Compound; Space group; Method; Result
Fe2Co3Al; P-3m1; r²SCAN; "spin polarization of the current (negative for minority spin) 100 %; smallest principal plasma frequency 4.80 eV; intraband plasma frequency maximised over crystal directions 5.88 eV; ρ × λ 15.4 10⁻¹⁶ Ω m²; minimum ρλ over the transport axes 13.8 10⁻¹⁶ Ω m²; ρ0λ along the worst transport axis 19.9 10⁻¹⁶ Ω m²"
monoclinic HfTi2O6(001); C2/m, No. 12; r²SCAN; surface energy per unit area 1.01 J/m2